DFT results

C2H3K2O5P (P2_1/c) by hybrid DFT (HSE06) => calculated smallest direct band-gap energy E_g,dir 7.02 eV, calculated band-gap energy (incl. SOC) 7.01 eV